Computed values

Calculations on a substitutional Fe impurity at the Ga site paired with a N interstitial (Fe_Ga–N_i) in wurtzite GaN (charge +2, spin 2, about C1 symmetry, nucleus: Ga with 4 N at 1.94 to 1.97 Å, 3.26 Å from the atom with the most spin) with DD-PBE0 on HSE06 geometries (remark: may be spin-contaminated; the isotropic part lacks core polarization) yield an isotropic ⁶⁹Ga hyperfine coupling a of 7.13 MHz and an axial ⁶⁹Ga hyperfine coupling b (A∥ = a + 2b) of 1.52 MHz.